First-principles data

We ran r2SCAN on a Zn atom (bonded to 5 O; to 4 O without the defect; 3.88 Å from the defect) at interstitial H (charge +1; as a hydroxyl; nearest metals In at 2.6 Å, In at 2.7 Å, In at 2.8 Å, Zn at 3.0 Å and In at 3.1 Å) in amorphous indium zinc oxide with an atomic In:Zn ratio of 1:1 (remark: not checked against measurements; a learned potential made the glass; without the cell's charged background, about 0.2 eV higher per unit of positive charge; with the core hole its sign may differ) and found that its initial-state Zn 1s binding-energy shift (relative to its element's mean in the defect-free film) is 0.29 eV and its initial-state Zn 1s binding-energy shift (relative to the same atom without the defect) is -0.11 eV.